Computed values

The band of the Si-Si stretch of SiH3 bonded to Si (mixed with the motion of the slab's own bonds; one mode per cell) at the reacting site after the step Si2H6(g) → Si2H5* + H* (at the two atoms of one dimer (bare Si and bare Si)) on H/Si(001)-(2×1) (fully covered apart from the reacting sites) (cell area 2.4 nm²) was studied in PBEsol (remark: not checked against measurements; the product may have lower forms; rough, from few k-points), where its infrared intensity (per cell, summed over both in-plane directions) equals 0.3 km/mol.